Calculated properties

amorphous InGaO_x (In/Ga = 2/1), O atom (bonded to 2 In and 1 Ga at 1.84 to 2.18 Å), pristine structure from quench run 6
functional: r2SCAN with semicore states
remark: such values missed their lab check; a learned potential made the glass; the sign means little, as η is near 1
quadrupole coupling C_Q of ¹⁷O: -3.92 MHz

gaseous AsCl2(OiPr)⁻, doublet, anion of: dichloro(isopropoxy)arsine
functional: ωB97X-D3(BJ)
Hirshfeld charge on the As atom: 0.20 e
least positive Hirshfeld charge on one Cl atom: -0.47 e
most positive Hirshfeld charge on one Cl atom: -0.45 e
Hirshfeld charge on the isopropoxo ligand: -0.28 e
Hirshfeld spin population on the As atom: 0.79
Hirshfeld spin population on each Cl atom: 0.06

•N≡Si2Ga dangling bond with an added F, near the interface of Si<sub>3</sub>N<sub>4</sub> on polar-face Al<sub>0.25</sub>Ga<sub>0.75</sub>N, 1.4 Å into a-Si<sub>3</sub>N<sub>4</sub> from interface 1, where Si<sub>3</sub>N<sub>4</sub> meets the metal-polar (0001) face of Al<sub>0.25</sub>Ga<sub>0.75</sub>N
functional: r2SCAN
remark: one site in one model; the site was built around H, so may be tight; a lower structure may be missing; the passivant doesn't stay bonded at the defect; the defect moves or rebonds away from this site; not checked against measurements
binding energy (positive if bound) relative to interstitial F 4.7 Å into the amorphous Si3N4 (Fermi level at mid-gap of Al0.25Ga0.75N): -1.25 eV
binding energy (positive if bound) relative to interstitial F 4.7 Å into the amorphous Si3N4 (Fermi level at the CBM of Al0.25Ga0.75N): -2.02 eV

reaction cyclo[C(CH2)CCHCHCH]* → cyclo[C(CH)CCHCHCH]* + H* on Si-terminated PtSi(011) (axes b < a < c) precovered with 15.8 Si per nm², periodic surface cell of 1.58 square nanometres
functional: r2SCAN+rVV10//rev-vdW-DF2
remark: the same calculation in rev-vdW-DF2 missed its lab check on clean surfaces' barriers; the surface itself rearranges; the layer rearranges into a lower form than its reference; an adsorbed state may be short-lived; the layer rearranges into a higher form than its reference, and a lower one may exist; the search may have missed a lower arrangement of the layer
reverse activation barrier from the separately adsorbed products: 1.01 eV

MgO (Fm-3m), B on Mg's site next to F on O's site, charge +1, spin 1/2, about Cs symmetry, nucleus: O with 5 Mg at 1.97 to 2.06 Å, 2.77 Å from the atom with the most spin, mean of 2 alike
functional: r2SCAN on HSE06 geometries
quadrupole coupling eQVzz/h of ¹⁷O: 1.40 MHz
net spin on the atom (in its Voronoi cell): 0.043 electrons

polar orthorhombic HfO<sub>2</sub> (Pca2<sub>1</sub>), complex formed by La substituting for Hf and Mg substituting for Hf, charge 0, spin 1/2, about C1 symmetry, nucleus: O with 2 Hf at 2.03 Å and 1 La at 2.37 Å, 2.54 Å from the atom with the most spin
functional: PBEsol on HSE06 geometries
remark: the electron may be partly the host's own; the sign means little, as η is near 1
quadrupole coupling eQVzz/h of ¹⁷O: 1.30 MHz

CH<sub>3</sub>CH<sub>2</sub>OH* → CH<sub>3</sub>CHOH* + H* on Ru(0001) precovered with 5.9 Cl/nm², periodic surface cell of 1.02 square nanometres
functional: harmonic transition-state theory on RPBE//rev-vdW-DF2
remark: any barrier to entering the layer is left out
log10 of the reaction probability per collision from the gas (300 °C, if the layer doesn't block it): -13.5

bare AlN(10-10), ordered monolayer of the phosphonic acid C12H27O3P (R-PO(OH)2 → RPO3H* + H*, R = dodecyl, H* on a surface anion), 3.24 molecules per nm², 1 per cell
functional: BEEF-vdW on rev-vdW-DF2 geometries
remark: not checked against measurements; protons moved, so the layer isn't quite the equation's product
reaction energy per molecule (from the uncoated surface and the gas, negative if favourable): -7.01 eV

a 6-atom Nb cluster on monolayer MoSe2, unreacted with the surface
functional: PBEsol
remark: the same calculation in r2SCAN+rVV10 missed its lab check
energy of the heaped or upright form less the flat-lying form: -2.62 eV

gas-phase abstraction by OH from Rh(EtCp)(CO)2 giving Rh(cyclo[C(CH<sub>2</sub>CH<sub>2</sub>)CHCHCHCH])(CO)<sub>2</sub> and H<sub>2</sub>O
functional: ωB97X-D3(BJ)
C-H distance (reacting bond in the first reactant): 1.10 Å
C-H Mayer bond order (reacting bond in the first reactant): 0.97
Hirshfeld charge on the Rh in the first reactant: 0.21 e
Hirshfeld charge on the C at the reaction site in the first reactant: -0.12 e

adsorbate-free NiAl(110), ordered monolayer of the phosphonic acid C6H7O3P (R-PO(OH)2 → RPO3H* + ½ H2, R = phenyl), 2-molecule cell, 3.46 molecules/nm²
functional: rev-vdW-DF2
mean number of bonds to the surface: 2 per molecule
mean bond length from the molecule's O to the surface's Al: 1.90 Å

H-terminated Ge<sub>0.875</sub>Sn<sub>0.125</sub>(001)-(2×1) apart from the reaction site, pseudomorphically strained to Ge (−1.9%), reaction Si2H6(g) → SiH3* + SiH3* (dissociative adsorption) at the two atoms of one dimer (bare Ge and bare Ge), 2.56 nm² simulation cell
functional: transition-state theory on r2SCAN+rVV10
remark: this method missed its lab check on barriers; one random arrangement of the alloy
log10 of the rate of crossing the barrier in s⁻¹ (from the gas at 1 Torr, per free site, 300 °C): 1.1
log10 of the rate of crossing the barrier in s⁻¹ (from the gas at 1 Torr, per free site, 400 °C): 1.2
log10 of the rate of crossing the barrier in s⁻¹ (from the gas at 1 Torr, per free site, 500 °C): 1.2
log10 of the rate constant of crossing the barrier in s⁻¹ (from the adsorbed state, 300 °C): 8.1
log10 of the rate constant of crossing the barrier in s⁻¹ (from the adsorbed state, 400 °C): 8.6
log10 of the rate constant of crossing the barrier in s⁻¹ (from the adsorbed state, 500 °C): 9.0

aqueous conversion of [Mn(C2H5NO2)(OH)(H2O)4]²⁺ (octahedral, quintet, ligand bound by 1 carboxyl O, protonated at amine N) to [Mn(C2H5NO2)(OH)(H2O)3]²⁺ (octahedral, quintet, ligand bound by 2 carboxyl O, protonated at amine N), balanced by liquid water; ligand, in any protonation state: glycinate
functional: PBE0-D3(BJ)/SMD//B3LYP-D4 with no outer waters
remark: not checked against measurements
standard Gibbs energy change at 25 °C: 19.7 kJ/mol

tausonite (O<sub>3</sub>SrTi), Ir substituting for Sr, growth conditions chosen to minimise the dopant's formation energy, chemical potentials of 0 eV (Ir) and -5.83 eV (Sr) referenced to the elements
functional: r2SCAN with HSE06 band edges
remark: not checked against measurements
formation energy with Fermi level at valence band top (charge +4): -2.98 eV
formation energy with Fermi level at valence band top (charge +3): -2.32 eV
formation energy with Fermi level at valence band top (charge +2): -0.96 eV
formation energy with Fermi level at valence band top (charge +1): 0.55 eV
formation energy with Fermi level at valence band top (charge 0): 3.20 eV
formation energy with Fermi level at valence band top (charge -1): 5.50 eV

amorphous InGaO_x (In/Ga = 1/2), H on metal at an O vacancy holding one H (charge +1)
functional: r2SCAN
remark: such values missed their lab check, which had only other elements; a learned potential made the glass; some sites aren't minima in HSE06; some sites include a lasting rearrangement of the glass
size of the quadrupole coupling C_Q of ²H (mean over the 3 sites where it's bonded to 2 In and 1 Ga): 0.061 MHz
size of the quadrupole coupling C_Q of ²H (mean over the 7 sites where it's bonded to 1 In and 1 Ga): 0.069 MHz

HfO<sub>4</sub>Si (I4<sub>1</sub>/amd), Fe substituting for Hf, charge -2, spin 2, about D2d symmetry, nucleus: Si with 4 O at 1.60 to 1.64 Å, 2.99 Å from the atom with the most spin, mean of 2 alike
functional: r2SCAN on HSE06 geometries
remark: the isotropic part lacks core polarization
isotropic ²⁹Si hyperfine coupling a: 0.46 MHz
axial ²⁹Si hyperfine coupling b (A∥ = a + 2b): -0.56 MHz

amorphous In-Zn oxide (In:Zn = 1:2), Zn atom (bonded to 4 O; 3.55 Å from the defect) at two interstitial H from a split H2 (charge 0; as one H on metal and a hydroxyl; the metals nearest to either H are Zn at 1.6 Å, Zn at 2.4 Å, Zn at 2.4 Å, Zn at 2.5 Å and In at 2.6 Å)
functional: LAK on r2SCAN geometries
remark: such values missed their lab check; a learned potential made the glass
quadrupole coupling C_Q of ⁶⁷Zn: 42.3 MHz

wurtzite GaN with Ca on 8.33% of the cation sites and Si on 8.33% of the cation sites, (0001) film at 0% biaxial strain, one quasi-random Ga40Ca4Si4N48 cell
functional: r2SCAN+rVV10
remark: not checked against measurements
static permittivity perpendicular to c (at fixed strain): 10.08
static permittivity along c (at fixed strain): 11.01

bare Ir(111), band of the Ir-H stretch of IrH bonded to 9 Ir (one mode per cell) at the reacting site after the step GeH4 → GeH3* + H*, 1.0 nm² cell
functional: rev-vdW-DF2
remark: not checked against measurements; the product may have lower forms
infrared intensity (per cell, field normal to the surface): 0.3 km/mol

Mo3Si (Pm-3n), Ge migration by the vacancy mechanism, on Mo's site, paired with a vacancy of Mo
functional: optB86b-vdW on r2SCAN geometries
remark: the same calculation in r2SCAN missed its lab check; an upper bound
activation energy of diffusion at a fixed vacancy concentration: 1.53 eV

CZr (Fm-3m), Rh in solid solution, chemical potentials bounded by the elemental phases or spontaneous vacancy formation, competing compounds not considered
functional: PBEsol on r2SCAN geometries
remark: the same calculation in r2SCAN missed its lab check; this route is in doubt
equilibrium activation energy of diffusion by Zr vacancies, from its most stable site (Zr-rich): 10.85 eV
equilibrium activation energy of diffusion by Zr vacancies, from its most stable site (C-rich): 9.74 eV

diamond-cubic Ge, substitutional Ag, at the measured lattice, charge -2, spin 1/2, about Cs symmetry, nucleus: Ge with 3 Ge at 2.41 to 2.45 Å and 1 Ag at 2.43 Å, 3.95 Å from the atom with the most spin, mean of 2 alike
functional: HSE06
remark: probably depends on the cell's size; sensitive to the k-mesh; the isotropic part lacks core polarization
principal ⁷³Ge hyperfine value (smallest in size): -18.2 MHz
principal ⁷³Ge hyperfine value (middle in size): -18.8 MHz
principal ⁷³Ge hyperfine value (largest in size): -26.8 MHz

an O vacancy near the interface of GeO2 on Ge(111), 0.6 Å into the amorphous GeO2 from interface 1, at a site bonded to 2 Ge, Fermi level at the VBM of Ge, against O2 molecules
functional: HSE06
remark: one site in one model; not converged with the cell's size; not checked against measurements
formation energy (charge +2): 4.39 eV

the aqueous cleavage of the Si-N bond of Si(OSiH3)2(NH2)-NHSiH3 (a cluster model of silicon oxynitride) by water (helped by NH3), 3 further explicit waters, etchant at 1 mol/L, associative path
functional: ωB97M-V/C-PCM//B3LYP-D4
remark: this method missed its lab check; probably overstates the barrier, as another protonated group would leave first; ωB97M-V's Si-N barriers are far below those from measured etch rates
Gibbs energy barrier at 25 °C (largest rise from the reactants or any minimum reached first): 63.0 kJ/mol
log10 of the Eyring rate per bond in s⁻¹ (25 °C, 1 mol/L of etchant): 1.8

BaF2(111), reaction BaCl2* → Ba vacancy + BaCl2(g) at a top Ba atom (originally bonded to 7 F), 1.48 nm² cell
functional: ωB97M-V//r2SCAN+rVV10
remark: not checked against measurements
desorption energy of the etch product: 6.20 eV

clean GaAs(111)A-2×2, reaction PH3(g) → PH2* + H* (dissociative adsorption; PH2 goes to the Ga atom and H to the As atom) at two bonded surface atoms (bare Ga and bare As), 1.66 nm² cell
functional: r2SCAN+rVV10
remark: not checked against measurements
adsorption energy before reaction (negative if bound): -0.54 eV
reaction energy (from the separated reactants to the product): -0.32 eV

CaSi (Cmcm), interstitial C next to a vacancy of Ca, in a hole beside the vacant site
functional: r2SCAN
remark: not checked against measurements
formation energy relative to that of another arrangement of the same pair: -0.39 eV
formation energy relative to that of C's most stable site (extreme Ca-rich limit, where a native defect costs no energy): 3.77 eV
formation energy relative to that of C's most stable site (extreme Si-rich limit, where a native defect costs no energy): 0.34 eV
formation energy relative to that of C's most stable site (chemical potentials midway between their two extremes): 1.63 eV

(0001) surface of β-Si<sub>3</sub>N<sub>4</sub> covered with 6.0 F/nm² and 6.0 NH/nm², reaction Si* + F* + CF3COOH(g) → Si(CF3COO)* + HF(g) at a top Si atom (originally bonded to 3 N and 1 F), in-plane supercell area: 1.50 nm2
functional: rev-vdW-DF2//r2SCAN+rVV10
remark: not checked against measurements
reaction energy of the ligand's uptake: 0.43 eV

a shorted capacitor of polar (Pca21) Hf0.5Zr0.5O2 (001) between Si-ended CoSi2(001) electrodes, 8 cation planes thick, ordered alloy, fluorite-type CoSi2 strained to fit the film, abrupt single-domain model, polarization counted from cubic fluorite, with 1/2 O added for each outermost cation at its top interface, polarized toward the top interface
functional: r2SCAN+rVV10
remark: not checked against measurements
mean out-of-plane polar cation-anion offset in the bulk: 0.29 Å

β-Ga<sub>2</sub>O<sub>3</sub> (C2/m), complex formed by Fe substituting for Ga and Zr substituting for Ga, lowest-energy configuration for each charge state
functional: DD-r2SCAN
remark: the supercell may bias an open shell's anisotropy; not checked against measurements
slope of the formation energy with tensile biaxial strain in the (001) plane (charge +1, Fermi level at the valence band top): -175 meV/%
slope of the formation energy with tensile strain under uniaxial stress along [100] (charge +1, Fermi level at the valence band top): -36 meV/%

CuAu-I ordered As<sub>2</sub>GaIn (P-4m2), Cu substituting for Ga, total spin moment of 1 μB in the -1 charge state and 0 μB in the -2 charge state
functional: DD-r2SCAN
remark: such barriers missed their lab check, and real ones can be far lower
classical capture barrier from the configuration-coordinate curves (electron capture at charge -1): 0.00 eV
Marcus capture barrier (electron capture at charge -1): 0.00 eV
Marcus capture barrier (hole capture at charge -2): 0.56 eV

AlGa<sub>3</sub>P<sub>4</sub> (P-43m), Ir substituting for Al, atomically ordered alloy
functional: DD-RSH-CAM
distance from the Ir atom to its nearest neighbour, P (charge -1): 2.31 Å
displacement of the Ir atom from the lattice site (charge -1): 0.01 Å
distance from the Ir atom to its nearest neighbour, P (charge -2): 2.28 Å
displacement of the Ir atom from the lattice site (charge -2): 0.19 Å